First-principles data

Zn2SeS (space group P-42c) was studied in r²SCAN+rVV10, where its ρ_calc equals 4.82 g/cm³, its ΔE vs. competing phases equals 8 meV per atom and its atomisation energy per atom equals 3.18 eV atom⁻¹.
Within DFT (r2SCAN), indium tin silicide (In2Sn3Si2) (space group I4/mmm) is found to have a ρ_calc of 6.07 g/cm³, a ΔE vs. competing phases of 266 meV per atom, an atomisation energy per atom of 3.15 eV atom⁻¹ and a density of states at the Fermi energy of 0.44 per eV per atom.
CaMg3Cd2Bi4 (space group C2/m) was studied in r²SCAN+rVV10, where its ρ_calc equals 6.75 g/cm³, its atomisation energy per atom equals 2.42 eV atom⁻¹ and its density of states at the Fermi energy equals 0.09 per eV per atom.
VCu2Au (space group Pbcm) was studied in DFT (r2SCAN), where its ρ_calc equals 11.45 g/cm³, its ΔE vs. competing phases equals 26 meV per atom, its atomisation energy per atom equals 4.02 eV atom⁻¹ and its density of states at the Fermi energy equals 0.41 per eV per atom.
NaPbNdRhO6 (space group P21) was studied in DFT (r2SCAN), where its ρ_calc equals 7.49 g/cm³ and its density of states at the Fermi energy equals 0.114 per eV per atom.
lanthanum nickel antimonide (La4NiSb5) (space group Cmcm) was studied in r²SCAN+rVV10, where its ρ_calc equals 6.45 g/cm³, its ΔE vs. competing phases equals 55 meV per atom, its atomisation energy per atom equals 4.80 eV atom⁻¹ and its density of states at the Fermi energy equals 0.21 per eV per atom.
SnGeO (space group P21/m) was studied in r²SCAN+rVV10, where its ρ_calc equals 6.08 g/cm³, its ΔE vs. competing phases equals 63 meV per atom, its atomisation energy per atom equals 4.37 eV atom⁻¹ and its density of states at the Fermi energy equals 0.02 per eV per atom.
Within DFT (r2SCAN), titanium iron cobalt silicide (Ti2FeCoSi) (space group Cm) is found to have a ρ_calc of 6.09 g/cm³, a ΔE vs. competing phases of 89 meV per atom and a density of states at the Fermi energy of 0.66 per eV per atom.